Simulation summary

MgZrN2 (R-3m), temp. 600 K
functional: r²SCAN
median MFP of heat-carrying phonons: 12 nm
median group velocity of heat-carrying phonons: 4.7 km s⁻¹
median lifetime of heat-carrying phonons: 2.3 ps

AgSeF5 (Cc)
functional: HSE
electronic contribution to the dielectric constant: 2.52
refr. index: 1.59
linear birefringence: 0.132
normal-incidence reflectance below the band gap: 0.051
high-frequency polarizability α_∞: 8.08 Å³ per formula unit